## MnNi2 in Cmmm
Meep, on r2SCAN results
polarization extinction ratio (PER) of the wire grid at 248 nm: 23.8 dB
WGP transmittance at 248 nm: 47 %

## Mg₂O₈V₃ in C2/m
Meep, on r2SCAN+U with the gap of HSE06 results
polarization extinction ratio (PER) of the wire grid at 248 nm: 20.2 dB
WGP transmittance at 248 nm: 53 %

## Ge₅Mn₁₂ in R32, gap: HSE06, wavelength: 248, period: 100, width: 30, height: 150
an index that was given by hand results
remark: with an index that was given by hand
polarization extinction ratio (PER) of the wire grid at 248 nm: 21.9 dB
WGP transmittance at 248 nm: 46 %
n (film, λ = 248 nm): 1.41
k_film(248 nm): 2.30

## Sr₂RhO₄ (distrontium rhodate) in I4/mmm
Meep, on r2SCAN results
polarization extinction ratio (PER) of the wire grid at 248 nm: 20.0 dB
WGP transmittance at 248 nm: 54 %